First-principles data

crystal	space group	system	method	ΔH_f [eV per atom]
LaVₓY₁₋ₓO₃ (x = 0.625)	Pnma	random substitutional alloy	r2SCAN+U	-3.45